First-principles data

| Crystal | Functional | Surface formation energy [J/m^2] |
|---|---|---|
| (100)-oriented rock-salt OZn surface | DFT (r2SCAN) | 0.85 |